When Y on Hf's site next to interstitial Cu in monoclinic HfO2 [P21/c] (charge +1, spin 1/2, about C1 symmetry, nucleus: O with 1 Cu at 1.91 Å and 3 Hf at 2.13 to 2.19 Å, 1.91 Å from the atom with the most spin) is calculated with r2SCAN on HSE06 geometries (remark: in a test radical the isotropic part was over 25% off the all-electron value), the isotropic part of the ¹⁷O hyperfine tensor is -37.0 MHz and the anisotropic ¹⁷O hyperfine coupling constant b (A∥ = a + 2b) is -18.8 MHz.
When the (Ga_Al–O_i) defect complex in corundum (aluminum(III) oxide) (charge -1, spin 1/2, about C1 symmetry, nucleus: O with 3 Al at 1.85 to 2.05 Å and 1 O at 1.86 Å, part of the defect, 1.86 Å from the atom with the most spin) is calculated with DD-PBE0 on HSE06 geometries (remark: this charge is never the stable one), the isotropic part of the ¹⁷O hyperfine tensor is -73.9 MHz, the anisotropic ¹⁷O hyperfine coupling constant b (A∥ = a + 2b) is -80.1 MHz, the quadrupolar coupling constant χ of oxygen-17 is -6.29 MHz and the spin density integrated over the atom's Voronoi cell is 0.448 electrons.
When the (Nb_Zr–V_O) defect complex in m-zirconium(IV) oxide (charge -1, spin 1, on the O site with 4 Zr at a mean 2.21 Å, about C1 symmetry, nucleus: O with 3 Zr at 2.17 to 2.19 Å and 1 Nb at 2.24 Å, 2.24 Å from the atom with the most spin) is calculated with DD-PBE0 on HSE06 geometries, the isotropic part of the ¹⁷O hyperfine tensor is 1.09 MHz, the anisotropic ¹⁷O hyperfine coupling constant b (A∥ = a + 2b) is 1.89 MHz, the quadrupolar coupling constant χ of oxygen-17 is 0.65 MHz and the spin density integrated over the atom's Voronoi cell is 0.065 electrons.